Simulation summary

[DFT (r2SCAN)] monoclinic CrTi6S12 (C2/m, #12): chromium 3d density of states at the Fermi energy per eV per chromium atom = 0.58, titanium 3d density of states at the Fermi energy per eV per titanium atom = 0.80, sulfur 3p density of states at the Fermi energy per eV per sulfur atom = 0.087
[DFT (r2SCAN)] tetragonal SrRh2SnBi (P4/nmm, #129): mean Sr Bader volume = 19.1 Å3, mean Rh Bader volume = 23.4 Å3, mean Sn Bader volume = 22.1 Å3, mean Bi Bader volume = 26.7 Å3
[DFT (r2SCAN)] WMn2Pd9 (P4/mmm): Vzz(W) = -0.43 ×10²¹ V/m², EFG asymmetry parameter η at the W site = 0.00, Vzz(Mn) = 0.53 ×10²¹ V/m², EFG asymmetry parameter η at the Mn site = 0.00, magnitude of the Mn quadrupole coupling constant = 4.21 MHz, highest nuclear quadrupole resonance frequency of manganese = 1.26 MHz
[DFT (r2SCAN)] Mo6Co6C (Fd-3m): V/N = 12.4 Å^3/atom
[DFT (r2SCAN)] rhombohedral Ti2FeIrSb2 (R3m, #160): net spin moment = 0.16 Bohr magnetons per atom
[r²SCAN+rVV10] monoclinic AgPbBr4 (P21/c, #14): interband ε2 at 3 eV = 0.59, interband ε2 at 5 eV = 6.5
[DFT (r2SCAN)] tetragonal Ac2NHTe (I-4m2, #119): basal-plane hole effective mass = 0.71 mₑ
[DFT (r2SCAN)] monoclinic Ti6CP2 (C2/m, #12): real part ε1 of the complex permittivity for 633 nm light = 3.9, ε2 at 633 nm = 21
[r²SCAN+rVV10 shifted to the HSE06 gap] triclinic C16H12BrFO2S (P-1, #2): E_onset (direct absorption, α = 1/μm) = 4.69 eV, computed excess of the optical onset over the energy gap = 0.28 eV, E_onset (direct absorption, α = 10/μm) = 4.81 eV, coefficient of direct absorption for 589 nm light = 0.00 per μm, ideal PCE at 0.5 μm absorber thickness (direct transitions only) = 0.0 %
[DFT (r2SCAN)] tetragonal SrRuIrAs2 (I-4m2, #119), 99Ru Mössbauer spectroscopy: isomeric shift of ruthenium referred to Ru metal = -0.59 mm/s, Ru quadrupole coupling constant = 0.05 mm/s, Vzz(Ru) = 0.67 ×10²¹ V/m², EFG asymmetry parameter η at the Ru site = 0.00
[r²SCAN+U] monoclinic LiCrSi2O6 (C2/c, #15): mean Li Bader volume = 3.4 Å3, mean Cr Bader volume = 7.7 Å3, mean Si Bader volume = 2.7 Å3, mean O Bader volume = 14.3 Å3
[DFT (r2SCAN)] monoclinic Sc4AuAsTe2 (P2/m, #10): interband ε2 at 3 eV = 9.3, interband ε2 at 5 eV = 8.6
[DFT (r2SCAN)] orthorhombic Au2Ga (Cmc21, #36): bulk modulus B = 122 GPa
[DFT (r2SCAN)] hexagonal HfTa2B6 (P6/mmm, #191): magnitude of the Ta quadrupole coupling constant = 861 MHz, highest nuclear quadrupole resonance frequency of tantalum = 184 MHz, Vzz(B) = -0.13 ×10²¹ V/m², EFG asymmetry parameter η at the B site = 0.68, magnitude of the B quadrupole coupling constant = 0.128 MHz, highest nuclear quadrupole resonance frequency of boron = 0.069 MHz
[r²SCAN+rVV10] triclinic SrAg2SnSeS3 (P1, #1): energy above the ground-state hull = 29 meV atom⁻¹, cohesive energy Ec = 3.82 eV/atom, mass per unit volume = 5.12 g/cm^3, heat of formation with spin-orbit effects included = -0.852 eV/atom
[DFT (r2SCAN)] tetragonal BaCa8Mg4 (I4/mmm, #139) (remark: metallic, and in good metals electrons carry most of the heat): Pugh's ductility index (B/G) = 2.38, compressional wave velocity = 4.12 km s⁻¹, transverse sound velocity = 2.14 km s⁻¹, mean sound speed = 2.39 km s⁻¹, Debye temp. = 212 K, κph,min = 0.41 W/(m K)
[DFT (r2SCAN)] sudburyite (palladium antimonide) (P63/mmc, #194): real part ε1 of the complex permittivity for 633 nm light = -16, ε2 at 633 nm = 16
[DFT (r2SCAN)] Ti4Mn2In5 (P2/m): enthalpy of formation = -0.20 eV/atom
[DFT (r2SCAN)] orthorhombic Y2CoPdGe4 (Amm2, #38) (remark: metallic, and in good metals electrons carry most of the heat): Pugh's ductility index (B/G) = 2.78, compressional wave velocity = 4.81 km s⁻¹, transverse sound velocity = 2.37 km s⁻¹, mean sound speed = 2.66 km s⁻¹, Debye temp. = 300 K, κph,min = 0.76 W/(m K)
[DFT (r2SCAN)] PdPtZn (Cmcm): palladium 4d density of states at the Fermi energy per eV per palladium atom = 0.41, platinum 5d density of states at the Fermi energy per eV per platinum atom = 0.45, zinc 3d density of states at the Fermi energy per eV per zinc atom = 0.010
[r²SCAN+rVV10] hexagonal aluminum monoselenide (P-6m2, #187): pressure derivative of the band gap = -167 meV/GPa, computed dE_g/d ln V = 4.29 eV, computed V(∂Eg^dir/∂V) = 0.15 eV, bulk modulus −V(∂P/∂V) = 25.7 GPa
[DFT (r2SCAN)] monoclinic silver metaborate (Cc, #9): G-modulus = 11.1 GPa, Young's modulus = 28.9 GPa, Poisson's ratio (μ) = 0.30, mass per unit volume = 4.38 g/cm^3, bulk modulus −V(∂P/∂V) = 10.1 GPa, elastic anisotropy index Aᵁ = 17
[DFT (r2SCAN)] tetragonal BaNiAuSn2 (P4/nmm, #129): volume-normalized absorption cross section of a small nanosphere in water (400–700 nm) = 25 μm²/μm³, volume-normalized absorption cross section of a small nanosphere in water (700–1350 nm) = 6.1 μm²/μm³
[DFT (r2SCAN)] trigonal Ti4Al2ON (P-3m1, #164): mean Bader effective charge QB of Ti = 1.24 e, mean Bader effective charge QB of Al = -0.82 e, mean Bader effective charge QB of O = -1.47 e, mean Bader effective charge QB of N = -1.87 e